Calculated properties

formula; system; theory; remark; quadrupole coupling C_Q of ¹⁷O [MHz]
amorphous InGaZnO4 of low density (5.24 g/cm³); "O atom (bonded to 2 In and 1 Ga; 3.74 Å from the defect) at interstitial H (charge -1; as a hydroxyl; nearest metals Ga at 2.5 Å, In at 2.6 Å, Zn at 2.8 Å, In at 3.0 Å and In at 3.1 Å)"; LAK on r²SCAN geometries; "such values missed their lab check; a learned potential made the glass; metals trap two of the electrons, and in HSE06 such forms are almost never as stable as charge +1"; 3.87